Calculated properties

When a Sn_La center in rhombohedral LaAlO3 (best-case growth conditions for incorporation, μ_Sn = 0 eV and μ_La = -5.54 eV with the elemental standard states as zero) is calculated with r²SCAN with HSE06 band edges (remark: not checked against measurements), the formation energy with Fermi level at valence band top (charge +1) is -0.17 eV, the formation energy with Fermi level at valence band top (charge 0) is 2.42 eV, the formation energy with Fermi level at valence band top (charge -1) is 4.48 eV and the formation energy with Fermi level in mid gap is 1.82 eV. We ran rev-vdW-DF2//r²SCAN+rVV10 on Ge(100)-p(2×2) + 15.6 F/nm², adsorbed on the bare buckled-dimer surface (1.28 nm² surface cell) (remark: a rebuilt layer, which a real surface needn't reach; r2SCAN+rVV10 missed its lab check on level shifts) and found that its shift of the vacuum level from the unmodified surface (against the potential deep in the slab) is 2.68 eV.